Calculated properties

Ti₂CSi (Imm2), (100) face, 8.8 Å thin film / DFT (PBEsol) / calculated bandgap energy: 0.00 eV
Ba₄Ti₂PtO₁₀ (Cmce), vanadium incorporated on the Ti sublattice, 1 of 4 replaced / DFT (PBE) (remark: doubtful) / max. atomic spin moment ms: 0.624 Bohr magnetons
MgCo₃O₄ (P2/m), Ni incorporated on the Co sublattice (NiCo) (site 1 of 2), 1 of 12 replaced / DFT (PBEsol) / substitution energy E_sub: 0.05 eV
ordered MoS₀.₅SeTe₀.₅ (P3m1), Sb incorporated on the Te sublattice (SbTe) (site 2 of 2), 1 of 6 replaced / r2SCAN+D3(BJ) / a-axis lattice constant: 3.329 Å / length of lattice vector c: 26.05 Å / average of the 3 shortest interatomic distances from the doping site: 2.762 Å / relative change in volume per atom: -0.327 %
Al2CS (R3m), (11-20) surface, 5.1 Å film / DFT (PBE) (remark: doubtful: it includes the strain energy of another functional's geometry) / specific surface energy: 0.89 J/m^2
Zr2CN (C2/m) / RPBE (remark: doubtful: it includes the strain energy of another functional's geometry) / heat of formation: -1.41 eV per atom
Li2HfMoO6 (R3), Nb substituting for Mo, 1 in 4 / DFT (PBE) / a-axis lattice constant: 5.211 Å / length of lattice vector c: 14.01 Å / average of the 6 shortest interatomic distances from the doping site: 2.000 Å / relative change in volume per atom: 0.826 %
SnPtS₂Se₂ (C2/m), ultrathin sheet, 1-layer slab / r2SCAN+rVV10 (remark: doubtful: it includes the strain energy of another functional's geometry) / heat of formation: -0.42 eV per atom
hexagonal sodium bismuthide (P6₃/mmc), (0001) face, 9.6 Å thin film / DFT (PBEsol) / ionization energy: 2.85 eV
Al₂InGa₃As₆ (Cm) / DFT (PBEsol) / mass density: 4.859 g/cm^3 / mean nearest-neighbour distance: 2.462 Å / a-axis lattice constant: 7.019 Å / b: 12.16 Å / length of lattice vector c: 7.027 Å / ∠(a, c) of the conventional cell: 109.4 degrees
boron nitride (P6̄m2), ultrathin sheet, 3 monolayers / DFT-LDA / ionization energy: 6.06 eV
InSbSe₃ (R3m), ultrathin sheet, 1-layer slab / rVV10 / energy of cleavage: 0.41 J/m^2